With r²SCAN, we obtain for an atomically thin sheet of GeSb2Se4 (remark: doubtful) a VBM depth below vacuum of 5.8 eV.
Calculations on an atomically thin sheet of S2Zr (+0.75% uniaxial strain along a shortest lattice vector) with WC yield a VBM depth below vacuum of 6.3 eV.
With HSE06@PBE, we obtain for an atomically thin sheet of OPb (+2% biaxial strain in its plane) a VBM depth below vacuum of 5.3 eV.
Calculations on an atomically thin sheet of Ge2PtS3Se3 with PBE (remark: doubtful) yield a VBM depth below vacuum of 5.5 eV.
With PBE, we obtain for an atomically thin sheet of ordered AlSe0.5S0.5 (on the lattice of Ga2SeS) a VBM depth below vacuum of 6.0 eV.
With r²SCAN, we obtain for an atomically thin sheet of Se3Zr (+0.8% biaxial strain in its plane) a VBM depth below vacuum of 5.6 eV.
Calculations on a sheet of In2SeS with PBEsol+SOC (remark: doubtful) yield a VBM depth below vacuum of 6.2 eV.
With HSE06, we obtain for a sheet of GaS a VBM depth below vacuum of 6.5 eV.